Simulation summary

With r2SCAN+rVV10//rev-vdW-DF2, we obtain for NO on Cp-precovered Rh(111) (1.9 Cp/nm²) (1.57 nm² cell) (remark: the same calculation in rev-vdW-DF2 missed its lab check on clean surfaces; the slab's lower magnetic state isn't used; the clean surface's cell may differ in width) a change in adsorption energy relative to the clean surface (positive = weaker binding) of -0.11 eV.

With optB88-vdW//rev-vdW-DF2, we obtain for CH3CH2O adsorbed on Ru(0001) precovered with 0.6 cymene per nm² (1.59 nm² cell, cymene: p-cymene) (remark: the same calculation in rev-vdW-DF2 missed its lab check on clean surfaces; the clean surface's cell may differ in width) a change in adsorption energy relative to the clean surface (positive = weaker binding) of 0.07 eV.

Calculations on MoCl5 adsorbed on Mo(321) precovered with 16.2 B per nm² (1.11 nm² cell) with r2SCAN+rVV10//rev-vdW-DF2 (remark: the same calculation in rev-vdW-DF2 missed its lab check on clean surfaces; it may split as it lands; an adsorbed state may be short-lived; the search may have missed a lower arrangement of the layer; the clean surface was searched harder than the layer) yield a change in adsorption energy relative to the clean surface (positive = weaker binding) of 3.35 eV.

With rev-vdW-DF2, we obtain for Cu(dmap)2 adsorbed on Al-terminated θ-CuAl2(001) precovered with 1.1 dmap per nm² (1.83 nm² cell, dmap: 1-dimethylamino-2-propoxide) (remark: this method missed its lab check on clean surfaces; the surface itself rearranges; a bond is so stretched that an adsorbate may be little more than its pieces; the clean surface was searched harder than the layer; it binds differently on the clean surface) a change in adsorption energy relative to the clean surface (positive = weaker binding) of 0.56 eV.